## Mg$_{4}$NiPd$_{2}$Ag (R$\bar{3}$m, No. 166)
r2SCAN meta-GGA results
formation energy: -0.43 eV/atom

## MnFe (R$\bar{3}$m, No. 166)
DFT (PBEsol) results
density of states within about 0.2 eV of the Fermi level: 1.588 states/eV per atom
mean Fermi velocity: 3.171 10⁵ m/s
spin polarisation near the Fermi level: 6.90 %
largest spin moment on one atom: 0.228 μB

## C$_{16}$H$_{48}$Ge$_{4}$Ga$_{2}$P$_{2}$ (P$\bar{1}$, No. 2)
r2SCAN+rVV10 results
formation energy: -0.17 eV/atom

## Pd$_{4}$In$_{3}$ (R$\bar{3}$, No. 148), +1.5% [1$\bar{1}$00] uniaxial strain
HSE12s results
density of states within about 0.4 eV of the Fermi level: 0.284 states/eV per atom